Computed values

a single Ag adatom on monolayer WSe2 by r2SCAN+rVV10 => distance to the nearest Se atom (at its lowest site) 2.88 Å, height above the clean surface's outermost atom (at its lowest site) 2.17 Å, Bader charge (at its lowest site) 0.13 e, magnitude of its Hirshfeld spin moment (at its lowest site) 0.54 μB